Calculations on low-density a-InGaZnO4 (5.53 g/cm³) with interstitial O (where, in charge state 0, a peroxide bond joins an O lying 1.96 Å from Zn and 2.13 Å from In to an O lying 2.18, 2.24 and 2.33 Å from three In atoms) with HISS (remark: a learned potential made the glass; not checked against measurements, and a related check on crystals missed; a single hole may be bound too weakly; one site in one model; includes a lasting rearrangement of the glass) yield an effective Hubbard correlation energy U of the defect of -0.91 eV.

With HISS, we obtain for an As vacancy near the interface of HfO2 on Ga-terminated GaAs(001) (4.7 Å into the GaAs from interface 1, the upper cation-terminated (001) face of GaAs against HfO2, at a site bonded to 4 Ga) (remark: one site in one model; not converged with the cell's size; the same calculation in HSE06 missed its lab check) an effective correlation energy U_eff at charge state 0 of -0.01 eV.

Calculations on interstitial H in the SiO2/Si(110) interface region (d = 4.4 Å from interface 1 into a-SiO2, bonding: 1 O (q = +1), 1 Si (q = -1)) with HSE06 hybrid DFT (remark: one site in one model; its rebonding leaves an atom further out short of a bond; its depth differs with its charge; this method missed its lab check) yield an effective correlation energy U_eff at charge state 0 of -2.03 eV.

With HSE06 hybrid DFT, we obtain for near-interfacial C-site Si in the SiO2/4H-SiC(1-100) system (in 4H-SiC, 1.9 Å from interface 1, site coordinated by 4 Si) (remark: one site in one model; this method missed its lab check) an effective correlation energy U_eff at charge state +1 of 0.71 eV.

With HISS, we obtain for the O interstitial at SiO2/polar Al0.25Ga0.75N interfaces (0.5 Å into the amorphous SiO2 from interface 2, the N face, (000-1), of Al0.25Ga0.75N against SiO2, bonded to 1 Ga + 1 Si at charge +2, bonded to 1 Ga + 1 Si at charge -2) (remark: one site in one model; the defect moves or rebonds away from this site; its depth differs with its charge; the same calculation in HSE06 missed its lab check) an effective correlation energy U_eff at charge state 0 of 2.67 eV.

Calculations on an As vacancy near the interface of Al2O3 on Ga-terminated GaAs(001) (4.7 Å into the GaAs from interface 1, the upper cation-terminated (001) face of GaAs against Al2O3, at a site bonded to 4 Ga) with TASK (remark: one site in one model; the same calculation in HSE06 missed its lab check) yield an effective correlation energy U_eff at charge state +1 of 1.22 eV and an effective correlation energy U_eff at charge state 0 of 0.09 eV.

With HISS, we obtain for Ga on As's site near the interface of Al2O3 on cation-terminated In0.5Ga0.5As(001) (8.0 Å into the In0.5Ga0.5As from interface 1, the upper cation-terminated (001) face of In0.5Ga0.5As against Al2O3, at a site bonded to 2 Ga + 2 In) (remark: one site in one model; the same calculation in HSE06 missed its lab check) an effective correlation energy U_eff at charge state +1 of 0.31 eV, an effective correlation energy U_eff at charge state 0 of 0.54 eV and an effective correlation energy U_eff at charge state -1 of 0.41 eV.

Calculations on fluorine interstitial close to the amorphous HfO2/amorphous InGaZn4O7 interface (0.4 Å from interface 2 in a-InGaZn4O7, bonded to 2 Hf for q = +1 and to 1 Hf for q = -1) with TASK (remark: one site in one model; includes a wider rearrangement of the stack; involves a charge at which the stack's own anions bond to each other; the defect moves or rebonds away from this site; not converged with the cell's size; its depth differs with its charge; the same calculation in HSE06 missed its lab check) yield an effective correlation energy U_eff at charge state 0 of -1.25 eV.

With HSE06 hybrid DFT, we obtain for oxygen interstitial close to the amorphous HfO2/amorphous SiO2 interface (d = 4.0 Å from interface 1 into a-SiO2, bonding: 2 O (q = +2), 3 Hf (q = -2)) (remark: one site in one model; the defect moves or rebonds away from this site; not converged with the cell's size; its depth differs with its charge; this method missed its lab check) an effective correlation energy U_eff at charge state -1 of -0.83 eV.

With TASK, we obtain for W_Si near the SiO2/Si3N4 interface (site in the amorphous SiO2 film, 1.2 Å off interface 2, bonds to 1 nitrogen and 3 oxygen) (remark: one site in one model; the same calculation in HSE06 missed its lab check) an effective correlation energy U_eff at charge state +1 of 2.08 eV.

With TASK, we obtain for oxygen interstitial close to the amorphous Al2O3/amorphous SiO2 interface (0.3 Å into the amorphous SiO2 from interface 2, bonded to 1 Al + 1 O + 1 Si at charge 0, bonded to 3 Al at charge -2) (remark: one site in one model; its depth differs with its charge; the same calculation in HSE06 missed its lab check) an effective correlation energy U_eff at charge state -1 of -0.28 eV.

Calculations on hydrogen interstitial close to the amorphous La2O3/amorphous HfO2 interface (d = 6.3 Å from interface 2 into a-La2O3, bonding: 1 O (q = +1), 4 La (q = -1)) with TASK (remark: one site in one model; the H stays a proton, with its electrons on the stack's own atoms; its depth differs with its charge; the same calculation in HSE06 missed its lab check) yield an effective correlation energy U_eff at charge state 0 of -2.96 eV.

Calculations on V_O close to the interface of SiO2 with unstrained Si0.25Ge0.75(001) (distance to interface 2 = 1.6 Å, in a-SiO2, Si coordination number 2) with TASK (remark: one site in one model; the same calculation in HSE06 missed its lab check) yield an effective correlation energy U_eff at charge state +1 of -2.46 eV.

Calculations on an O vacancy near the interface of HfSiO4 on Si(001) (0.7 Å into the amorphous HfSiO4 from interface 2, the lower (001) face of Si against HfSiO4, at a site bonded to 2 Hf + 1 Si) with HSE06 hybrid DFT (remark: one site in one model; not converged with the cell's size; a lower structure may be missing; this method missed its lab check) yield an effective correlation energy U_eff at charge state +1 of -0.27 eV.

With HSE06 hybrid DFT, we obtain for gallium vacancy in the vicinity of the interface between a pseudomorphic Al0.5Ga0.5N layer and GaN(0001) (3.6 Å deep in GaN from interface 1, the Ga-polar (0001) face of GaN in contact with Al0.5Ga0.5N, 4-fold N coordinated) (remark: one site in one model; this method missed its lab check) an effective correlation energy U_eff at charge state -1 of 0.43 eV and an effective correlation energy U_eff at charge state -2 of 0.40 eV.

Calculations on a single Si vacancy in the near-interface region of Al2O3 on (001)-oriented Si (0.4 Å into the Si from interface 2, the lower (001) face of Si against Al2O3, at a site bonded to 2 O + 2 Si) with HSE06 hybrid DFT (remark: one site in one model; includes a wider rearrangement of the stack; not converged with the cell's size; this method missed its lab check) yield an effective correlation energy U_eff at charge state -1 of 0.33 eV.

Calculations on interstitial O near the interface of SiO2 on Si0.75Ge0.25(001) strained to Si (1.7 Å into the Si0.75Ge0.25 from interface 1, bonded to 3 Si at charge +2, bonded to 2 Si at charge 0) with r2SCAN meta-GGA (remark: one site in one model; its rebonding leaves an atom further out short of a bond; the same calculation in HSE06 missed its lab check) yield an effective correlation energy U_eff at charge state +1 of -1.35 eV.

With HISS, we obtain for oxygen interstitial close to the amorphous HfO2/amorphous In3GaZn2O8 interface (interface 2, 4.3 Å inside the a-In3GaZn2O8, the +2 charge state binding to 2 In and 2 Zn, the -2 state to 3 In and 1 Zn) (remark: one site in one model; includes a wider rearrangement of the stack; not converged with the cell's size; the same calculation in HSE06 missed its lab check) an effective correlation energy U_eff at charge state -1 of -0.99 eV.

Calculations on V_N near the a-Al2O3/a-Si3N4 interface (distance to interface 2 = 1.8 Å, in a-Si3N4, Si coordination number 3) with r2SCAN meta-GGA (remark: one site in one model; the same calculation in HSE06 missed its lab check) yield an effective correlation energy U_eff at charge state +2 of -0.69 eV, an effective correlation energy U_eff at charge state +1 of 2.17 eV and an effective correlation energy U_eff at charge state 0 of 0.23 eV.

With HSE06 hybrid DFT, we obtain for a Ge vacancy near the SiO2/strained Si0.5Ge0.5(001) interface (in-plane lattice parameter of Si) (Si0.5Ge0.5 side of interface 2, d = 4.9 Å, NN = 2 Ge + 2 Si) (remark: one site in one model; not converged with the cell's size; this method missed its lab check) an effective correlation energy U_eff at charge state 0 of 0.41 eV.

Calculations on an Al vacancy near the interface of Al2O3 on Al0.25Ga0.75N(0001) (3.4 Å into the Al0.25Ga0.75N from interface 1, the Ga face, (0001), of Al0.25Ga0.75N against Al2O3, at a site bonded to 4 N) with r2SCAN meta-GGA (remark: one site in one model; the same calculation in HSE06 missed its lab check) yield an effective correlation energy U_eff at charge state -1 of 0.48 eV and an effective correlation energy U_eff at charge state -2 of 0.59 eV.

With TASK, we obtain for hafnium on the aluminum site near the interface of a-HfO2 on a-Al2O3 (distance to interface 1 = 1.1 Å, in a-Al2O3, O coordination number 5) (remark: one site in one model; not converged with the cell's size; the same calculation in HSE06 missed its lab check) an effective correlation energy U_eff at charge state 0 of -1.10 eV.

Calculations on indium on the silicon site near the interface of a-SiO2 on a-InGaZnO4 (distance to interface 2 = 5.8 Å, in a-SiO2, O coordination number 4) with r2SCAN meta-GGA (remark: one site in one model; involves a charge at which the stack's own anions bond to each other; not converged with the cell's size; the same calculation in HSE06 missed its lab check) yield an effective correlation energy U_eff at charge state +1 of 0.59 eV and an effective correlation energy U_eff at charge state 0 of -0.79 eV.

With TASK, we obtain for a single Ge vacancy in the near-interface region of GeO2 on (001)-oriented Ge (site with 4 bonded Ge neighbours, 7.9 Å into Ge from interface 1) (remark: one site in one model; a nearby site is lower; a lower state of another sort isn't counted; not converged with the cell's size; the same calculation in HSE06 missed its lab check) an effective correlation energy U_eff at charge state -3 of 0.31 eV.

Calculations on amorphous indium gallium zinc oxide (In:Ga:Zn = 2:1:2 in atomic ratio) with interstitial oxygen (where the defect of charge 0 is a peroxide species, first O coordinated to Zn at 1.95 Å and In at 2.14 Å, second to In at 2.17 and 2.34 Å) with DD-PBE0 (remark: a learned potential made the glass; not checked against measurements, and a related check on crystals missed; a single hole may be bound too weakly; one site in one model) yield an effective Hubbard correlation energy U of the defect of -0.79 eV.

With HSE06 hybrid DFT, we obtain for Ga replacing Si near the interface of Si3N4 on the polar GaN surfaces (depth 4.0 Å in a-Si3N4 from interface 1 with the Ga face (0001) of GaN, site with 4 N neighbours) (remark: one site in one model; its rebonding leaves an atom further out short of a bond; involves a charge at which the stack's own anions bond to each other; this method missed its lab check) an effective correlation energy U_eff at charge state 0 of -0.40 eV.

With HSE06 hybrid DFT, we obtain for an As vacancy near the interface of pseudomorphic In0.5Ga0.5As on InP(001) (0.8 Å into the In0.5Ga0.5As from interface 1, at a site bonded to 1 Ga + 3 In) (remark: one site in one model; not converged with the cell's size; this method missed its lab check) an effective correlation energy U_eff at charge state -1 of 0.53 eV and an effective correlation energy U_eff at charge state -2 of 0.14 eV.

Calculations on indium on the arsenic site near the HfO2/indium-terminated InAs(001) interface (1.1 Å into the InAs from interface 2, the lower cation-terminated (001) face of InAs against HfO2, at a site bonded to 4 In) with HSE06 hybrid DFT (remark: one site in one model; includes a wider rearrangement of the stack; not converged with the cell's size; this method missed its lab check) yield an effective correlation energy U_eff at charge state +3 of -0.93 eV.

Calculations on O interstitial in amorphous In-Zn-O (In:Zn = 1:5) (site that relaxes to a peroxide ion in charge state 0, with one O bonded to two In at 2.16 and 2.21 Å and the second O to two Zn at 1.97 and 2.00 Å) with DD-PBE0 (remark: a learned potential made the glass; not checked against measurements, and a related check on crystals missed; a single hole may be bound too weakly; one site in one model; includes a lasting rearrangement of the glass; a lower form of another sort isn't counted) yield an effective Hubbard correlation energy U of the defect of -0.58 eV.

With HSE06 hybrid DFT, we obtain for a Ga vacancy near the interface of Al2SiO5 on GaN(0001) (0.8 Å into the GaN from interface 1, the Ga face, (0001), of GaN against Al2SiO5, at a site bonded to 3 N + 1 O) (remark: one site in one model; a broken-symmetry spin state; this method missed its lab check) an effective correlation energy U_eff at charge state 0 of -0.10 eV and an effective correlation energy U_eff at charge state -1 of 0.57 eV.

With r2SCAN meta-GGA, we obtain for oxygen interstitial close to the amorphous La2O3/amorphous SiO2 interface (1.8 Å from interface 1 in a-La2O3, bonded to 4 La for q = +2 and to 4 La for q = -2) (remark: one site in one model; the defect moves or rebonds away from this site; not converged with the cell's size; its depth differs with its charge; the same calculation in HSE06 missed its lab check) an effective correlation energy U_eff at charge state +1 of -0.76 eV.

With r2SCAN meta-GGA, we obtain for an O vacancy in the interfacial region of orthorhombic Hf0.5Zr0.5O2(100) on amorphous Al2O3 (distance to interface 2 = 5.1 Å, in a-Al2O3, Al coordination number 3) (remark: one site in one model; a lower structure may be missing; the same calculation in HSE06 missed its lab check) an effective correlation energy U_eff at charge state +1 of 0.04 eV.